Calculated properties

pristine Si(100) in the p(2×2) asymmetric-dimer structure, one impact of a neutral 25 eV Cl atom, normal incidence, impact parameter 1.79 Å to a topmost Si and 0.84 Å to a second Si 1.4 Å below the top, T = 0 K by r²SCAN+rVV10 on r²SCAN geometries (remark: not checked against measurements; not converged with the k-mesh; one trajectory, not a mean; too near zero to tell its sign) → lasting energy change of the relaxed slab holding the Cl and whatever left it, at rest, relative to the untouched slab and the free projectile -0.52 eV
α-cristobalite SiO2(101) bearing 4.9 single silanols per nm² plus 4.9 added HCl per nm², one impact of a neutral 25 eV Ar atom, impinging normally, impact parameters 1.69 Å (H, 0.7 Å above the top) and 1.79 Å (O, at the top), slab 0 K by r²SCAN (remark: not checked against measurements; a longer run might end differently; one trajectory, not a mean; too near zero to tell its sign) → permanent energy change of the relaxed substrate and any sputtered or scattered species at rest, referenced to the unbombarded substrate and free projectile 0.02 eV
hydroxylated monoclinic HfO2(-111), with 2.3 terminal OH and 2.3 bridging OH per nm², after adding 3.1 HF per nm², one impact of a neutral 25 eV Ar atom, polar angle 0°, aim 0.1 Å from highest Hf, trajectory clearing F at 0.3 Å above the top by 0.69 Å and Hf at 1.6 Å below the top by 0.10 Å, T_slab = 0 K by r²SCAN (remark: not checked against measurements; one trajectory, not a mean) → permanent energy change of the relaxed substrate and any sputtered or scattered species at rest, referenced to the unbombarded substrate and free projectile 3.33 eV
β-Si3N4(0001) with 6.0 NH2 and 6.0 NH per nm², after adding 5.3 HCl per nm², one impact of a neutral 25 eV Ar atom, incident along the normal, aimed at a point 0.1 Å from the highest Si atom, on a line that passes 1.22 Å from H 4.1 Å above the top and 0.33 Å from H 3.1 Å above the top, slab at 0 K by r²SCAN+rVV10 on r²SCAN geometries (remark: not checked against measurements; a longer run might end differently; an atom too slow to escape was removed all the same; one trajectory, not a mean) → permanent energy change of the relaxed substrate and any sputtered or scattered species at rest, referenced to the unbombarded substrate and free projectile 5.97 eV